{"formula": "amorphous In-Ga-Zn-O (In:Ga:Zn = 1:2:1)", "case": "O atom (bonded to 2 In and 1 Ga; 2.60 Å from the defect) at an O vacancy holding one H (charge -1; as H on metal; the missing O was bonded to 1 In, 2 Ga and 1 Zn; nearest metals Ga at 1.6 Å, In at 1.8 Å, Ga at 2.1 Å, Zn at 2.6 Å and Zn at 3.6 Å)", "xc": "r2SCAN meta-GGA", "remark": "such values missed their lab check; a learned potential made the glass; metals trap two of the electrons, and in HSE06 such forms are almost never as stable as charge +1", "¹⁷O quadrupole coupling C_Q (eQV_zz/h) [MHz]": 5.25, "EFG tensor asymmetry": 0.31}